DFT results

triclinic Bi3F2HO4 (space group P1, triclinic), non-spin-polarized
functional: r2SCAN meta-GGA
enthalpy of formation: -1.58 eV per atom

trigonal Eu2H2P (space group P-3m1, trigonal)
functional: r2SCAN meta-GGA
enthalpy of formation: -0.92 eV per atom

K2Te3 (space group Imma)
functional: r2SCAN+rVV10
enthalpy of formation: -0.77 eV per atom

tetragonal Br6MoRb2 (space group P4/mnc, tetragonal)
functional: r2SCAN+U+rVV10
enthalpy of formation: -1.33 eV per atom

tetragonal AgCdS2Tl (space group I-4m2, tetragonal)
functional: r2SCAN meta-GGA
enthalpy of formation: -0.41 eV per atom

rhombohedral CCrGaMn (space group R3m, rhombohedral)
functional: DFT (PBE)
enthalpy of formation: -0.09 eV per atom

Li12Si3B2 (space group R-3m)
functional: DFT (PBE)
enthalpy of formation: -0.16 eV per atom

Ti5AuN2 (space group Cmmm)
functional: r2SCAN meta-GGA
enthalpy of formation: -1.25 eV per atom

tetragonal Be3Co4P (space group P4/mmm, tetragonal)
functional: r2SCAN meta-GGA
enthalpy of formation: -0.38 eV per atom

orthorhombic MnNa2O4 (space group Fddd, orthorhombic)
functional: r2SCAN+U
enthalpy of formation: -1.60 eV per atom
experimental value: MnNa2O4 (phase not stated): formation enthalpy = -1156 kJ/mol (298 K)

α-BaZr(PO4)2 (space group C2/m)
functional: HSE06 hybrid DFT
enthalpy of formation: -2.99 eV per atom

CaCl2 (space group P-3m1)
functional: vdW-DF3-opt2
enthalpy of formation: -2.62 eV per atom
experimental value: CaCl2 (Pnnm): formation enthalpy = -795.4 kJ/mol, or -2.748 eV/atom (298 K)

cubic double perovskite O6Pb2ScTa
functional: r2SCAN meta-GGA
enthalpy of formation: -2.57 eV per atom

orthorhombic AsBaGdMnTe2 (space group Cmcm, orthorhombic)
functional: r2SCAN meta-GGA
enthalpy of formation: -1.47 eV per atom

hexagonal CCuN (space group P63mc, hexagonal)
functional: r2SCAN meta-GGA
enthalpy of formation: 0.40 eV per atom
experimental value: CCuN (phase not stated): formation enthalpy = 96.2 kJ/mol (298 K)

defect chalcopyrite HgIn2Te4
functional: HSEsol
enthalpy of formation: -0.40 eV per atom

tetragonal N2Sb2U3 (space group I4/mmm, tetragonal)
functional: DFT (PBE)
enthalpy of formation: -0.89 eV per atom

K2NiAs2 (space group Cmcm)
functional: r2SCAN meta-GGA
enthalpy of formation: -0.37 eV per atom

MgCuSi (space group Pnma)
functional: r2SCAN meta-GGA
enthalpy of formation: -0.15 eV per atom

YbPdCu4 (space group F-43m)
functional: r2SCAN meta-GGA
enthalpy of formation: -0.30 eV per atom

Ce3Au3Bi4 (space group I-43d)
functional: r2SCAN+rVV10
enthalpy of formation: -0.83 eV per atom

CsKFe2O4 (space group P2221)
functional: r2SCAN meta-GGA
enthalpy of formation: -1.78 eV per atom

triclinic K2Se5Tl8 (space group P1, triclinic)
functional: r2SCAN+rVV10
enthalpy of formation: -0.60 eV per atom

KNaSO4 (space group P-3m1)
functional: r2SCAN meta-GGA
enthalpy of formation: -1.98 eV per atom